Ba3Mn2FeO9 [No. 156] (ε_biax = +0.75% in the (0001) plane) was studied in PBEsol+DMFT, where its largest lasting moment of a d shell in the paramagnet equals 3.826 μB and its largest instantaneous moment of a d shell equals 3.974 μB.